First-principles data

compound, space group, case, theory, remark, result
Zn3Mo2O9, P21/m, "bismuth on the zinc site (site 2 of 3), sublattice concentration 1/6", GGA-PBEsol, "doubtful: differences from other cells or methods may come from unequal k-meshes, smearings or other settings", largest spin moment on one atom 0.126 μB
Ta2Nb3V2N7, P3m1, "Cl substituting for N (site 4 of 7), 14.3% Cl", DFT-LDA, -, net spin moment of the cell 0.000 μB
Cd8S7Se, R3m, "neutral hydrogen interstitial, 48-atom cell, μi = μi(pure element)", HSE, doubtful: it includes the strain energy of another functional's geometry, formation energy 2.07 eV
CaO2, C2/c, "(010) facet, t_film = 7.1 Å", WC, -, electron affinity 1.33 eV
V11Mo, Immm, "(001) facet, t_film = 19.0 Å", vdW-DF3-opt2, doubtful: it includes the strain energy of another functional's geometry, surface energy 2.81 J/m²
Ca2RhPdSn4, Amm2, "copper on the rhodium site, sublattice concentration 1/4", GGA-PBEsol, -, substitution energy 1.16 eV
SrCaSiGeN2, Pm, -, HSE, -, calculated band gap 0.00 eV
CaMgAg6, Pmm2, "Pb substituting for Ag (site 3 of 4), 1 in 24", GGA-PBEsol, -, density of states within about 0.4 eV of the Fermi level 0.310 states/eV per atom
VMo4, C2/m, "(100) surface, 18.9 Å film", r2SCAN+SOC, -, surface energy 3.11 J/m²
N-phase NaNbO3, -, "neutral missing oxygen atom, 40 atoms/cell", GGA-PBEsol, "doubtful: the moment doesn't fit the electron count, so bands are partly filled on this k-mesh", net spin moment of the cell 1.111 μB; largest spin moment on one atom 0.105 μB
CaY2Au2ZnIn3, Imm2, -, N12, -, calculated band gap 0.00 eV
HfSn2S2Se4, -, nanosheet, SCAN+rVV10, -, electron affinity 5.54 eV